{"compound": "amorphous Si3N4, surface groups: 4.3 NH2/nm² + 4.3 NH/nm²", "system": "reaction NH2* + BuCCH → C6H9* + NH3 (BuCCH = 1-hexyne), surface cell area 1.16 nm², p = 10 Pa", "method": "transition-state theory on ωB97M-V//r²SCAN+rVV10", "remark": "r2SCAN+rVV10 missed its lab check on sticking probabilities; its edge-sharing tetrahedra may be unusually reactive; one patch of a glass that a learned potential made; the slab has a lower form; with estimated vibrations", "log10 of the net rate per site in s⁻¹, ignoring competing reactions (150 °C)": -15.6, "log10 of the net rate per site in s⁻¹, ignoring competing reactions (250 °C)": -12.8, "log10 of the net rate per site in s⁻¹, ignoring competing reactions (350 °C)": -10.9, "log10 of the net rate per site in s⁻¹, ignoring competing reactions (450 °C)": -9.5}
{"compound": "Zn/Hf co-substituted wurtzite GaN with cation-site fractions of 16.7% Zn and 16.7% Hf", "system": "(0001) growth plane, +2% biaxial strain, one quasi-random Ga32Zn8Hf8N48 simulation cell, free of domain walls", "method": "DFT (PBEsol)", "remark": "the same calculation in r2SCAN+rVV10 missed its lab check", "piezoelectric constant d33,f of a clamped film (along its normal) [pm/V]": 10.42}
{"compound": "cyclo[CH2CH2CH2CHCHCH]* → chd* + H* on Mo(321)", "system": "chd: 1,3-cyclohexadiene", "method": "optB88-vdW//rev-vdW-DF2", "remark": "not checked against measurements", "reaction energy (each species adsorbed separately) [eV]": -0.50}
{"compound": "a free-standing (-101) film of 8 cation layers cut from monoclinic (P21/c) ZrO2", "system": "with 1 × (3 O replaced by 2 N) on each face per 35 Å² cell", "method": "r²SCAN+rVV10", "remark": "not checked against measurements; the k-mesh can miss a band edge", "ionisation energy (mean of both faces) [eV]": 6.37, "electron affinity (mean of both faces) [eV]": 2.58, "theoretical band gap (counting any surface states) [eV]": 3.79}
{"compound": "SiClF3_ads → SiF3_ads + Cl_ads on silicon-terminated CoSi2(111)", "method": "harmonic transition-state theory on RPBE//rev-vdW-DF2", "remark": "the reactant is unbound in this method, so this means little", "log10 of the forward rate constant in s⁻¹ (200 °C)": -1.5, "log10 of the forward rate constant in s⁻¹ (300 °C)": 0.9, "log10 of the forward rate constant in s⁻¹ (400 °C)": 2.6}
{"compound": "rock-salt MgO", "system": "(001) film at -2% biaxial strain, space group I4/mmm", "method": "DFT (PBEsol)", "remark": "not checked against measurements", "lowest zone-center optical phonon (16-atom cell, no LO-TO splitting) [cm-1]": 271, "highest zone-center optical phonon (16-atom cell, no LO-TO splitting) [cm-1]": 584}
{"compound": "gas-phase dissociation ZnMe(GeH3) → Zn(GeH3) + CH3", "method": "CCSD(T)//ωB97X-D3(BJ)", "remark": "not checked against measurements", "bond dissociation energy at 0 K [eV]": 3.08}
{"compound": "amorphous phase of InGaZnO4 (3 K/ps quench)", "system": "In atom (bonded to 6 O at 2.10 to 2.29 Å), sample 8, generated by quenching, no defect introduced", "method": "r²SCAN with semicore states", "remark": "such values missed their lab check, which had only other elements; a learned potential made the glass", "quadrupole coupling C_Q of ¹¹⁵In [MHz]": -281}
{"compound": "fcc aluminum (100) surface with one adsorbed nitrogen atom per cell", "system": "surface cell area 128 Å²", "method": "r²SCAN + Boltzmann transport", "remark": "this method missed its lab check", "diffuseness 1 - p of electron scattering (share of drift momentum lost, 0 if specular)": 0.489, "added resistivity times thickness per surface of a thick film [μΩ cm nm]": 5.53, "diffuse-scattering cross-section per defect [Å²]": 53.1, "rise in resistivity times thickness over the clean surface's, scaled to one defect per nm² [μΩ cm nm]": 6.00}
{"compound": "an O vacancy in a stack of monoclinic HfO2(010) between Mo(110) electrodes with 5.6 more O per nm²", "system": "9.5 Å from the electrode's outer plane at interface 2, in the monoclinic HfO2, at a site bonded to 4 Hf, 9.4×10¹³ per cm²", "method": "HSE06 hybrid DFT", "remark": "one site in one model", "charge state at the electrode's Fermi level [e]": 0.00, "number of Bader electrons that the electrode gains from the defect": 0.00, "shortest distance across the vacancy, Hf-Hf [Å]": 3.40}
{"compound": "α-cristobalite SiO2(101) with 4.9 single silanols per nm²", "system": "C atom (in C8H19N2OW; bonded to N and 3 C; one of 2 alike) of the adsorbed product of the step O-W(NtBu)2(NMe2)* + H2O → O-W(NtBu)2(OH)* + HNMe2 (earlier: W(NtBu)2(NMe2)2 binds at O-H and loses NMe2 as HNMe2), coverage 0.61 per nm²", "method": "HSE06 ΔSCF on r²SCAN+rVV10 geometries", "remark": "its lab check passed, but had no case like this; the product may have lower forms", "core-level C 1s binding energy (from the vacuum level of the adsorbate-free surface, calibrated to one measured line) [eV]": 291.25}
{"compound": "aqueous Ti-O scission with Cl⁻ as the etching species (Ti(OH)3-OTi(OH)3 cluster for TiO2)", "system": "3 added explicit waters, c(etchant) = 1 mol/L, via initial addition of the new group to the metal", "method": "ωB97M-V/SMD//B3LYP-D4", "remark": "this method missed its lab check; includes the metal's uptake of water; the metal may hold too few waters; forms with a further bridge, which can be much lower, were left out", "electronic energy of the reactant complex relative to the separated reactants [kJ/mol]": -75.0, "electronic energy of the first transition state relative to the separated reactants (Ti-Cl forms) [kJ/mol]": -25.4, "electronic energy of the intermediate relative to the separated reactants (with the bond whole and a new group other than water on the metal) [kJ/mol]": -51.2, "electronic energy of the second transition state relative to the separated reactants (Ti-O breaks) [kJ/mol]": -20.7, "electronic energy of the product complex relative to the separated reactants [kJ/mol]": -32.0}
{"compound": "a-HfO2 (6.7 OH/nm²)", "system": "reaction OH* + MeSO3H → O3SMe* + H2O (MeSO3H = methanesulfonic acid), 1.19 nm² periodic slab model", "method": "rev-vdW-DF2//r²SCAN+rVV10", "remark": "not checked against measurements; one patch of a glass that a learned potential made", "reaction energy (from the separated reactants to the adsorbed products) [eV]": -1.83, "reaction energy (from the separated reactants to the separated products, with the surface annealed) [eV]": -0.67}
{"compound": "otherwise chlorine-covered, 2×1-reconstructed (001) surface of silicon", "system": "reaction Si3H8(g) → SiH(SiH3)2* + H* (dissociative adsorption) at the two atoms of one dimer (bare Si and bare Si), computational cell spanning 2.36 nm^2", "method": "HSE06-D3(BJ)//r²SCAN+rVV10", "remark": "not checked against measurements", "adsorption energy before reaction (negative if bound) [eV]": -1.01, "reaction energy (from the separated reactants to the product) [eV]": -2.75}
{"compound": "cubic diamond (carbon)", "system": "F(C), μ_tot(q = 0) = 1 μB, μ_tot(q = -1) = 2 μB", "method": "DD-r²SCAN", "remark": "may be a broken-symmetry spin state", "mass-weighted displacement ΔQ between the charge states (0/-1) [amu^½ Å]": 0.42, "largest displacement of an atom between the charge states (0/-1) [Å]": 0.06}
{"compound": "isolated neutral Cl–Cu atom pair", "system": "lowest-energy electronic solution found, vs. two non-interacting atoms", "method": "scalar-relativistic MP2", "remark": "not checked against measurements", "interaction energy (1.8 Å apart) [eV]": -3.460}
{"compound": "Si0.5Ge0.5(100)-(2×1) slab with every dimer atom bonded to a single H", "system": "etch step (*Ge)2Ge(OH)2 + H2O(g) + H2O(g) → (*Ge)Ge(OH)3 + *GeH + H2O(g) (H2O breaking the Ge-Ge back bond, with a second H2O as the proton's relay; once the site has reacted with 1 H2O), in-plane supercell area: 1.22 nm2", "method": "transition-state theory on r²SCAN+rVV10", "remark": "this method missed its lab check on barriers; a lower path may exist; one random arrangement of the alloy", "log10 of the rate constant of crossing the barrier in s⁻¹ (from the adsorbed state, 25 °C)": -22.1, "log10 of the rate constant of crossing the barrier in s⁻¹ (from the adsorbed state, 250 °C)": -7.4, "log10 of the rate constant of crossing the barrier in s⁻¹ (from the adsorbed state, 600 °C)": 0.4}
{"compound": "SiFI2* → SiI2* + F* on the Si-terminated tetragonal WSi2(112) surface", "method": "RPBE//rev-vdW-DF2", "remark": "not checked against measurements; the surface itself rearranges; a pose with a barely broken bond is lower", "reaction energy (each species adsorbed separately) [eV]": -0.39}
{"compound": "tetragonal TaBe12", "space_group": "No. 139", "system": "r²SCAN geometry", "method": "r²SCAN+SOC + Boltzmann transport with a constant relaxation time", "remark": "the same calculation in r2SCAN missed its lab check on Hall coefficients for a constant mean free path", "ordinary weak-field Hall coefficient at 295 K (negative if electron-like) (field along a) [×10⁻¹⁰ m³/C]": 3.44, "ordinary weak-field Hall coefficient at 295 K (negative if electron-like) (field along c) [×10⁻¹⁰ m³/C]": 7.51, "ordinary weak-field Hall coefficient at 295 K (negative if electron-like) (averaged over directions) [×10⁻¹⁰ m³/C]": 4.79}
{"compound": "the gas-phase ion-pair formation e⁻ + TeHBr → TeBr⁺ + H⁻ + e⁻", "method": "CCSD(T)//ωB97X-D3(BJ)", "remark": "not checked against measurements", "thermochemical threshold energy at 0 K [eV]": 10.51}
{"compound": "Hf(MeCp)(NH) adsorbed on Hf/N-terminated HfN(100)", "method": "optB88-vdW//rev-vdW-DF2", "remark": "the same calculation in rev-vdW-DF2 missed its lab check", "formation energy (against Hf(s), CH4(g), NH3(g) and H2(g)) [eV]": 3.15}
{"compound": "As_Si substitutional defect at the coincidence-site interface of tetragonal-phase MoSi2(110) and Ti-terminated TiN(111)", "system": "area per solute 0.71 nm², supercell with 4:9 surface cells, rotation angle 0.1°, in-plane strains in TiN of 0.9% and 0.6%", "method": "r2SCAN meta-GGA", "remark": "not checked against measurements; an idealized interface, with no sites tried inside the TiN; the conductor would break within itself first", "free-surface segregation energy from a substitutional site in bulk MoSi2 (negative if bound) (solute on the MoSi2 fracture surface) [eV]": -0.90}
{"compound": "the reaction Al(CH3CH(CH2)CH3)3Cl* → Al(CH3CH(CH2)CH3)2Cl* + CH3CH(CH2)CH3* on Al-terminated RuAl(100)", "method": "harmonic transition-state theory on optB88-vdW//rev-vdW-DF2", "remark": "the same calculation in rev-vdW-DF2 missed its lab check on barriers; only an estimate, as no saddle converged", "log10 of the forward rate constant in s⁻¹ (200 °C)": 5.0, "log10 of the forward rate constant in s⁻¹ (300 °C)": 6.5, "log10 of the forward rate constant in s⁻¹ (400 °C)": 7.6, "log10 of the backward rate constant in s⁻¹ (300 °C, per site at unit coverages)": 2.7}
{"compound": "180° wall between polar domains on the (31-40) plane of wurtzite LiI", "system": "kinked IDB*, kink spacing 3½ cells, migrating by kink motion, -3% biaxial strain perpendicular to the polar axis", "method": "r²SCAN+rVV10", "remark": "not checked against measurements; small changes of the gap are unreliable", "theoretical band gap (of a single domain, on the supercell's k-mesh) [eV]": 5.00, "theoretical band gap (with the walls, on the supercell's k-mesh) [eV]": 5.00, "valence band edge relative to a single domain's [eV]": 0.01, "conduction band edge relative to a single domain's [eV]": 0.01}